DFT results

At the TASK level, C_i near the a-HfO2/a-InGaZn4O7 interface (4.5 Å into the amorphous InGaZn4O7 from interface 2, bonded to 3 O at charge +4, bonded to 1 Ga + 2 O at charge +2) (remark: one site in one model; the glass itself may hold the carrier; not converged with the cell's size; the same calculation in HSE06 missed its lab check) shows a thermodynamic transition level ε(+4/+2) relative to the valence band maximum of amorphous InGaZn4O7 of 1.26 eV.
According to HISS, O_i near the a-Al2O3/a-InGaZn4O7 interface (4.3 Å into the amorphous InGaZn4O7 from interface 1, bonded to 1 Ga + 1 In + 2 Zn at charge 0, bonded to 2 Al + 1 In + 1 Zn at charge -2) (remark: one site in one model; a metastable level in HSE06; the glass itself may hold the carrier; the defect moves or rebonds away from this site; its depth differs with its charge; the same calculation in HSE06 missed its lab check) has a thermodynamic transition level ε(0/-1) relative to the valence band maximum of amorphous InGaZn4O7 of 2.93 eV.